Simulation summary

IrOTe (space group P3m1); PBEsol; electronic DOS in a window of about ±0.2 eV centered on the Fermi energy 1.072 states/eV per atom; average Fermi velocity 2.272 10⁵ m/s
ScNbGe2 (space group Pmn21); PBE (remark: doubtful); electronic DOS in a window of about ±0.2 eV centered on the Fermi energy 0.269 states/eV per atom
PdCoB2 (space group Pmn21); PBEsol; electronic DOS in a window of about ±0.2 eV centered on the Fermi energy 0.457 states/eV per atom
PdIr3SiGe3 (space group Pm), on the lattice of PdNi3SiGe3; PBEsol; electronic DOS in a window of about ±0.2 eV centered on the Fermi energy 0.292 states/eV per atom
Ga2Ru3Sb2 (space group C2/m); PBE; electronic DOS in a window of about ±0.2 eV centered on the Fermi energy 0.633 states/eV per atom
CoCu2Sn (space group Fm-3m), at a pressure of 4 GPa; LDA (VWN); electronic DOS in a window of about ±0.2 eV centered on the Fermi energy 0.801 states/eV per atom; average Fermi velocity 3.952 10⁵ m/s; DOS spin polarization near E_F -34.23 %; maximum atom-resolved spin moment 0.621 Bohr magnetons
Co3Fe4Ni (space group Cmmm), -0.5% (001) biaxial strain; WC; electronic DOS in a window of about ±0.2 eV centered on the Fermi energy 1.014 states/eV per atom; DOS spin polarization near E_F -71.05 %; maximum atom-resolved spin moment 2.680 Bohr magnetons
AlNTi2 (space group P6_3/mmc), -3% (0001) biaxial strain; PBEsol; electronic DOS in a window of about ±0.2 eV centered on the Fermi energy 0.442 states/eV per atom; strain energy 27.82 meV per atom; mean in-plane stress (negative in compression) -12.13 GPa
Ag2Cd (space group Immm); PBE; electronic DOS in a window of about ±0.2 eV centered on the Fermi energy 0.300 states/eV per atom
gamma-CuTi; r²SCAN; electronic DOS in a window of about ±0.2 eV centered on the Fermi energy 0.582 states/eV per atom; average Fermi velocity 3.892 10⁵ m/s
PdReSe2Te2 (space group Pm); r2SCAN+rVV10 (remark: doubtful: the average over energy may be far from the value at the Fermi level itself, and can even change the other way); electronic DOS in a window of about ±0.2 eV centered on the Fermi energy 0.461 states/eV per atom
BaPd2SbBi (space group Pmm2), +2.4% biaxial strain in the (001) plane; LDA; electronic DOS in a window of about ±0.2 eV centered on the Fermi energy 0.567 states/eV per atom